Computed values

The band of the symmetric Pt-C stretch of CH3 bonded to Pt (one mode per cell) at the reacting site after the step Pt(MeCp)Me3 → C9H15Pt* + H* (Pt(MeCp)Me3 dissociates at a C-H bond of the ring's methyl) on Ir(111) + 1/4 ML O (fcc hollows, 2×2) (lateral cell size 1.0 nm²) was studied in r²SCAN+rVV10 (remark: such values missed their lab check in r2SCAN+rVV10; the product may have lower forms), where its harmonic normal-mode frequency equals 575 cm-1 and its ω_harm (D in place of H) equals 527 cm-1.

Within DFT (r2SCAN), an O atom (neighbours Ga at 1.88 Å (which has 5 O), Zn at 1.98 Å (6 O), Ga at 1.99 Å (5 O), Zn at 2.13 Å (5 O)) in amorphous Ga-Zn-O with Ga:Zn = 2:1 (defect-free, melt-quenched sample 3) (remark: not checked against measurements; a learned potential made the glass) is found to have an O 1s BE shift (initial state only) vs. mean O BE of the defect-free film of -0.58 eV.

An O atom (bonded to 2 In and 1 Ga; 2.39 Å from the defect) at interstitial H (charge -1; as H on metal; nearest metals In at 1.8 Å, Ga at 1.9 Å, Ga at 2.3 Å, In at 2.6 Å and Ga at 3.7 Å) in In-Ga-Zn oxide (amorphous, 3:2:1 metal atomic ratio) was studied in LAK on r²SCAN geometries (remark: such values missed their lab check; a learned potential made the glass; usually not the lowest form at this charge; includes a lasting rearrangement of the glass), where its ¹⁷O quadrupolar coupling constant C_Q equals 4.04 MHz.

Within hybrid DFT (HSE06), Cd on In's site in zinc-blende InAs in F-43m (charge -1) is found to have a direction-independent on-site spring constant k of cadmium of 5.9 eV/Å².

Within r²SCAN+rVV10, a surface Ge atom (bonded to H and 2 Ge, and to N of the adsorbate; level with the adsorbate-free surface's top heavy atom) beside reacted NF3 (split into F2N (on Ge) and F (on Ge)) on H/Ge(100)-(2×1) (1 ML, one H per dimer atom) (surface coverage 0.78 nm⁻²) (remark: other products may be lower) is found to have a germanium–hydrogen bond length of 1.55 Å, an internuclear distance of the germanium-germanium bond of 2.43 Å and a d(Ge–N_ads) of 1.98 Å.

An ordered monolayer of the phosphonic acid C7H9O3P (R-PO(OH)2 → RPO3H* + ½ H2, R = benzyl) on unmodified ruthenium (0001) (coverage 4.54 molecules nm⁻², 2 per surface cell) was studied in rev-vdW-DF2 (remark: this kind of calculation missed its lab check), where its monolayer thickness (top atom of the uncoated surface to top atom of the molecules, excluding H) equals 7.5 Å.

Within r²SCAN molecular dynamics, the recoil ejection of ZrF2 from the surface of fluorinated (001) surface of monoclinic ZrO₂ with 7.5 bridging F per nm² (collective outward surface-normal recoil of 13.88 eV on ZrF₂ with its co-shared ligands, 4 Zr-O and 2 F-Zr substrate bonds, Zr 1.14 Å below the highest atom, 1.07 nm² cell, 0 K, one trajectory, ejecta = kicked atoms and ligands that came along, less those that separated) is found to have a F_restore on the departing fragment, t = 134.03 fs of 0.91 eV/Å, a F_restore on the departing fragment, t = 167.03 fs of 2.13 eV/Å, a F_restore on the departing fragment, t = 203.03 fs of 1.37 eV/Å and a F_restore on the departing fragment, t = 242.03 fs of 1.37 eV/Å.

a single Ru adatom on bare rutile TiO2(110) was studied in DFT (PBEsol) (remark: the same calculation in r2SCAN+rVV10 missed its lab check on barriers; the adatom is metastable, as it's lower once it enters or rearranges the surface; assumes that the spin changes freely along the path; depends on the slab's thickness), where its lowest hopping diffusion barrier equals 0.353 eV.

An O atom (neighbours Ga at 1.80 Å (which has 4 O), Zn at 2.00 Å (5 O), In at 2.11 Å (6 O)) in amorphous InGaZnO4 (cooled at 270 K/ps) (defect-free, quenched sample 7, 1 eV broadening, energy scale calibrated to ZnO's measured peak) was studied in r²SCAN with half a core hole (remark: such values missed their lab check; a learned potential made the glass), where its O K-edge XANES onset energy at σ = 0.25 Mb equals 531.74 eV, its center of mass of the O K-edge XAS spectrum between 528 and 548 eV equals 538.67 eV, its position of the 1st of 3 absorption peaks at the O K edge equals 534.6 eV, its energy of the 2nd of 3 peaks in the O K-edge XANES equals 538.4 eV and its energy of the 3rd of 3 absorption maxima at the oxygen K edge equals 541.7 eV.

Within RPBE, the rearranged defect originating from C_Zr in dizirconium silicide in I4/mcm, no. 140 (remark: not checked against measurements; a host atom left its site as it relaxed) is found to have a formation energy relative to the most stable C site in the extreme Zr-rich limit, where a native defect has zero formation energy of 5.38 eV, a formation energy relative to the most stable C site in the extreme Si-rich limit, where a native defect has zero formation energy of 2.19 eV and a ΔE_f relative to the most stable C site (midpoint chemical potentials) of 3.11 eV.

Within PW6B95-D3(BJ)//ωB97X-D3(BJ), the gas-phase ligand exchange RhH(CO)4 + SiH3N(CH3)2 → Rh(N(CH3)2)(CO)4 + SiH4 (remark: not checked against measurements; DFT didn't confirm the whole path; part of the path wasn't followed, so the barrier may be higher) is found to have a H(TS) − ΣH(isolated reactants) at 298 K for the singlet path of 170.8 kJ mol⁻¹.

A defect pair of a vanadium substitutional on silicon and antisite silicon on the carbon sublattice in 4H-silicon carbide in P6₃mc, no. 186 (4H polytype, charge -1, spin 1, on the quasi-cubic site of C and the quasi-cubic site of Si, about C3v symmetry, nucleus: Si with 4 C at 1.84 to 1.89 Å, 3.18 Å from the atom with the most spin, mean of 6 alike) was studied in r²SCAN on HSE06 geometries (remark: the isotropic part lacks core polarization), where its isotropic ²⁹Si hyperfine parameter A_iso equals -9.36 MHz and its A_dip(²⁹Si) (A∥ = A_iso + 2A_dip) equals -0.64 MHz.

Within TASK, a Se vacancy with one F atom added, near the a-HfO₂/ML-WSe₂ interface (distance to interface 1 = 1.6 Å, in 1L-WSe₂) (remark: one site in one model; includes a wider rearrangement of the stack; its depth differs with its charge; the same calculation in HSE06 missed its lab check) is found to have a trap level E_t(-1/-2) measured from E_V of the WSe₂ monolayer of 1.30 eV.

Within HSE06-D3(BJ)//r²SCAN+rVV10, the reaction O-H* + TiI4 → O-TiI3* + HI (first ligand exchange) on hydroxylated α-Al₂O₃(0001) surface bearing 15.3 bridging OH per nm² (periodic cell with a 1.37 nm² cross section) (remark: not checked against measurements) is found to have a ΔE_ads of the pre-reaction complex (negative when bound) of -2.30 eV, a reaction energy from separated reactants to separated products of -1.31 eV, an overall reaction energy at the most favourable site found (isolated reactants → isolated products) of -1.98 eV, a pre-desorption reaction energy E_rxn (vs. separated reactants) of -1.91 eV and a ΔE_des (gaseous product) of 0.60 eV.

An O atom (bonded to 3 In and 1 Zn; 3.30 Å from the defect) at an O vacancy with one H 2.3 Å away (charge -1; as H on metal; the missing O was bonded to 1 In and 2 Ga; the metals nearest to the vacant site are Ga at 1.7 Å, In at 1.7 Å, Ga at 2.2 Å, Zn at 3.2 Å and In at 3.2 Å) in amorphous In-Ga-Zn oxide (In:Ga:Zn = 2:1:1) was studied in DFT (r2SCAN) (remark: such values missed their lab check; a learned potential made the glass; it may ionize in a larger cell; metals trap two of the electrons, and in HSE06 such forms are almost never as stable as charge +1), where its ¹⁷O quadrupolar coupling constant C_Q equals -2.97 MHz and its quadrupolar asymmetry parameter η_Q equals 0.48.

Within ωB97M-V/C-PCM//B3LYP-D4 with no outer waters, the reaction [Rh(H₂O)₆]³⁺ + C₃H₄N₂ ⇌ [Rh(C₃H₄N₂)(H₂O)₅]³⁺ + H₂O in aqueous solution (ligand, in any protonation state: pyrazole) (remark: the same calculation in ωB97M-V/SMD missed its lab check) is found to have a binding constant expressed as log10 K at 25 °C of 11.9.

the bond scission of adsorbed BH₃ that gives BH₂* and H* on platinum (111) was studied in harmonic transition-state theory on rev-vdW-DF2 (remark: this method missed its lab check on barriers; the saddle is mainly another motion than the bond's breaking; further bonds break past the saddle), where its log10 k_fwd (s⁻¹) at 200 °C equals 12.9, its log10 k_fwd (s⁻¹) at 300 °C equals 13.0, its log10 k_fwd (s⁻¹) at 400 °C equals 13.0, its log10 k_b (s⁻¹ per site, unit coverages) at 300 °C equals 10.8 and its log10 of the reactive sticking probability at 300 °C equals 0.0.

Within r²SCAN+rVV10, a ferroelectric Pca2_1 Hf₀.₅Zr₀.₅O₂(111) film sandwiched between Ru(0001) electrodes under short-circuit conditions (6 cation planes thick, ordered alloy, hcp Ru strained to fit the film, abrupt single-domain model, polarization counted from cubic fluorite, with W in place of the metal of the electrode's first plane at its top interface, polarized toward the top interface, at the interface that the polarization points away from) (remark: not checked against measurements; the film became distorted at an interface) is found to have a number of contacts from film O to electrode Ru, normalized by interface area of 11.0 per nm², a shortest distance from a film oxygen atom to an electrode ruthenium atom of 1.99 Å, an average O(film)–Ru(electrode) contact distance of 2.18 Å, a number of contacts from film Zr to electrode Ru, normalized by interface area of 17.7 per nm², a shortest distance from a film zirconium atom to an electrode ruthenium atom of 2.91 Å and an average Zr(film)–Ru(electrode) contact distance of 3.41 Å.

Within r²SCAN-D4//ωB97X-D3(BJ), the gas-phase dissociative ionization e⁻ + PMe2(NEtMe) → PMe2⁺ + NEtMe + 2 e⁻ (remark: not checked against measurements) is found to have a thermodynamic threshold energy at 0 K of 10.63 eV.

MoCp2Cl2 adsorbed on Mo(110) precovered with 1.7 (Cp) per nm² (1.75 nm² cell) was studied in optB88-vdW//rev-vdW-DF2 (remark: the same calculation in rev-vdW-DF2 missed its lab check on clean surfaces; an adsorbed state may be short-lived), where its energy of adsorption (negative = exothermic) equals -2.51 eV.

gaseous SeMeCl (name: chloro(methyl)selenium) was studied in G0W0@ωB97X-D3(BJ)//ωB97X-D3(BJ), where its vertical ionization energy from occupied level 1 (counted from the HOMO, degenerate levels as one) equals 8.9 eV, its vertical ionization energy from occupied level 2 (counted from the HOMO, degenerate levels as one) equals 11.2 eV, its vertical ionization energy from occupied level 3 (counted from the HOMO, degenerate levels as one) equals 12.4 eV, its vertical ionization energy from occupied level 4 (counted from the HOMO, degenerate levels as one) equals 12.8 eV, its vertical ionization energy from occupied level 5 (counted from the HOMO, degenerate levels as one) equals 13.8 eV and its vertical ionization energy from occupied level 6 (counted from the HOMO, degenerate levels as one) equals 15.5 eV.

Within a mean-field microkinetic model on r²SCAN+rVV10//rev-vdW-DF2 (worse than guessing on published processes), thermal ALD of ZrSi2 on Si-terminated ZrSi2(021) (axes c < a < b) from ZrF4, then SiH3N(CH3)2 (doses: 10 Pa for 2 s then 100 Pa for 10 s, with 5 s purges) (remark: this model missed its lab check; saturation is unsure, as dense layers rebuild the surface; no growth of ZrSi2, with solid C favoured; that may be false, as this functional puts deposition too far uphill; not yet steady) is found to have a net areal density of Si atoms added per cycle at 300 °C of 0.00 atoms/nm² and a net areal density of Zr atoms added per cycle at 300 °C of 0.00 atoms/nm².

Within DFT (PBEsol), rs-ZnO with 16.7 cation% Li and 16.7 cation% Ga (σ = 0, single SQS configuration, Zn₃₂Li₈Ga₈O₄₈) (remark: not checked against measurements) is found to have a cell parameter a of 4.226 Å.

Within one-shot HSE06 on r²SCAN+rVV10 orbitals and geometries, a vacuum-separated Hf₀.₅Zr₀.₅O₂ (001) slab containing 6 cation layers and constructed from the monoclinic structure (space group P21/c) (Hf and Zr in alternate planes, 2×1 cell, bare, doped with 2 N for O and 1 O vacancy per 53 Å² cell, dopants in the outermost cation layer at the face with the lower vacuum level before doping) (remark: the same calculation in r2SCAN+rVV10 missed its lab check; the doped film is only metastable with the dopants in the middle) is found to have a segregation energy E_seg relative to the slab center (negative = favorable) of -0.675 eV per N.